- Hf3RhCo2Al3 [P-62m]: PBEsol density of states within about 0.2 eV of the Fermi level 0.628 states/eV per atom